Calculated properties

formula, symmetry, theory, result
RhMn2Se4, Cm, DFT-r2SCAN, bare plasma frequency ωpl 1.61 eV; Fermi velocity vF (rms) 2.39 ×10⁵ m/s; ρ0 × λ 49.2 ×10⁻¹⁶ Ω m²; min. plasma freq. 1.49 eV; Drude plasma energy (maximum over directions) 1.71 eV; resistivity scaling figure of merit ρλ for the best axis 46.0 ×10⁻¹⁶ Ω m²
Al5Pd6Sc, Cmmm, DFT-r2SCAN, nearest-neighbour Pd–Al distance 2.60 Å; nearest-neighbour Sc–Pd distance 2.72 Å
C6H15N3O7, P21, r2SCAN+rVV10 shifted to the HSE06 gap, refractive index in the long-wavelength limit 1.57; ion-clamped dielectric constant 2.47; index of refraction at 589 nm 1.58; static electronic birefringence 0.105; birefringence at 589 nm 0.111; reciprocal dispersive power 60
RbYN4H8, C2/c, DFT-r2SCAN, band gap Eg neglecting spin-orbit coupling (r2SCAN) 3.16 eV
Cd3Th, P63/mmc, DFT-r2SCAN, bare plasma frequency ωpl 3.53 eV; Fermi velocity vF (rms) 5.16 ×10⁵ m/s; ρ0 × λ 21.6 ×10⁻¹⁶ Ω m²; min. plasma freq. 3.48 eV; Drude plasma energy (maximum over directions) 3.55 eV; resistivity scaling figure of merit ρλ for the best axis 21.5 ×10⁻¹⁶ Ω m²
Sn3Zn2Ba3, Cmcm, DFT-r2SCAN, real relative permittivity (n² − k²) at 633 nm 3.4; imaginary part of the relative permittivity at 633 nm 17
IrCuTlBr6, C2, r2SCAN+rVV10, nearest-neighbour Cu–Br distance 2.48 Å; nearest-neighbour Ir–Br distance 2.48 Å; nearest-neighbour Tl–Br distance 3.18 Å
K4Na2FeH3F12, P2, DFT-HSE06, theoretical lowest direct bandgap 6.32 eV